Within HSE06 on r²SCAN geometries, a Zn atom (bonded to 4 O; 3.72 Å from the defect) at an O vacancy with one H 3.7 Å away (charge -1; as H on metal; the missing O was bonded to 4 Zn; the metals nearest to the vacant site are Zn at 1.3 Å, Zn at 1.7 Å, Zn at 1.7 Å, Zn at 2.8 Å and In at 3.3 Å) in In-Zn-O in the amorphous phase (In:Zn at. ratio 1:3) (remark: such values missed their lab check; a learned potential made the glass; it may ionize in a larger cell; metals trap two of the electrons, and in HSE06 such forms are almost never as stable as charge +1; includes a lasting rearrangement of the glass) is found to have a quadrupole coupling C_Q of ⁶⁷Zn of -17.8 MHz.

Within HSE06 on r²SCAN geometries, a Zn atom (bonded to 4 O; 2.77 Å from the defect) at an O vacancy holding two H (charge +2; as one H on metal and a hydroxyl; the missing O was bonded to 2 In and 1 Zn; nearest metals In at 1.8 Å, Zn at 2.5 Å, Zn at 2.7 Å, In at 2.8 Å and Zn at 3.2 Å) in a-InGaZnO (In:Ga:Zn = 2:1:2) (remark: such values missed their lab check; a learned potential made the glass; the structure isn't a minimum in HSE06; includes a lasting rearrangement of the glass) is found to have a quadrupole coupling C_Q of ⁶⁷Zn of -23.5 MHz.